{"compound": "Zn3K2Se4", "space_group": "Ibam", "system": "neutral missing Zn atom, under zinc-rich conditions", "method": "r2SCAN+rVV10", "defect formation enthalpy ΔHf [eV]": 2.7}
{"compound": "nickel metasilicate", "space_group": "C2/c", "system": "neutral missing Ni atom, under nickel-rich conditions", "method": "r2SCAN+U", "defect formation enthalpy ΔHf [eV]": 4.8}
{"compound": "Rb2MnF6", "space_group": "P63mc", "system": "neutral Mn vacancy, Mn-rich", "method": "r2SCAN+U", "defect formation enthalpy ΔHf [eV]": 14.7}
{"compound": "InPd2Sr2", "space_group": "C2/c", "system": "neutral missing Sr atom, under strontium-rich conditions", "method": "r2SCAN", "defect formation enthalpy ΔHf [eV]": 2.3}
{"compound": "In5As3Se3", "space_group": "Cm", "system": "neutral missing Se atom, under selenium-rich conditions", "method": "r2SCAN+rVV10", "defect formation enthalpy ΔHf [eV]": 2.5}
{"compound": "TiV2O4", "space_group": "P-1", "system": "neutral V vacancy, V-rich", "method": "r2SCAN+U", "defect formation enthalpy ΔHf [eV]": 1.5}
{"compound": "6H-IrSrO3", "system": "neutral missing O atom, under oxygen-rich conditions", "method": "r2SCAN", "defect formation enthalpy ΔHf [eV]": 2.8}
{"compound": "ZnCd2Hg2Te5", "space_group": "I-4m2", "system": "neutral missing Hg atom, under mercury-rich conditions", "method": "r2SCAN+rVV10", "defect formation enthalpy ΔHf [eV]": 1.2}
{"compound": "half-Heusler PtHoSb", "system": "neutral missing Pt atom, under platinum-rich conditions", "method": "r2SCAN", "defect formation enthalpy ΔHf [eV]": 1.9}
{"compound": "SnIn2ZnP4", "space_group": "I-4", "system": "neutral missing Zn atom, under zinc-rich conditions", "method": "r2SCAN", "defect formation enthalpy ΔHf [eV]": 3.5}
{"compound": "nickel monoxide", "space_group": "Fm-3m", "system": "neutral missing O atom, under oxygen-rich conditions", "method": "r2SCAN+U", "defect formation enthalpy ΔHf [eV]": 4.6}
{"compound": "In3VO6", "space_group": "Ia-3", "system": "neutral V vacancy, V-rich", "method": "r2SCAN+U", "defect formation enthalpy ΔHf [eV]": 5.5}
{"compound": "Gd2Ge2O7", "space_group": "P1", "system": "neutral O vacancy, O-rich", "method": "r2SCAN", "defect formation enthalpy ΔHf [eV]": 3.3}
{"compound": "Bi3OSe3", "space_group": "P6_3/m", "system": "neutral missing Bi atom, under bismuth-rich conditions", "method": "r2SCAN+rVV10", "defect formation enthalpy ΔHf [eV]": -0.4}
{"compound": "GaSc2P", "space_group": "Cmcm", "system": "neutral missing Ga atom, under gallium-rich conditions", "method": "r2SCAN", "defect formation enthalpy ΔHf [eV]": 2.1}
{"compound": "Nb3AsSe3", "space_group": "P6_3/m", "system": "neutral missing Se atom, under selenium-rich conditions", "method": "r2SCAN", "defect formation enthalpy ΔHf [eV]": 3.7}